{"compound": "CuSnZr(010) surface", "space_group": "Pnma, orthorhombic", "system": "6.5 Å thick", "method": "MACE-MPA-0 (machine-learned potential)", "γ_surf [J/m^2]": 1.3}